Simulation summary

r2SCAN on HSE06 geometries gives Cr on the Si site in Si2N2O (Cmc21) (charge -2, spin 2, about C1 symmetry, nucleus: Cr with 1 O at 1.90 Å and 3 N at 1.97 to 2.10 Å, part of the defect and with the most spin) (remark: transition-metal guests' couplings missed their lab check; the orbital term is left out, and may be large; in a test radical the isotropic part was over 25% off the all-electron value) a ⁵³Cr isotropic HFCC a_iso of 18.4 MHz and an anisotropic hyperfine constant b of ⁵³Cr (A∥ = a + 2b) of -4.85 MHz.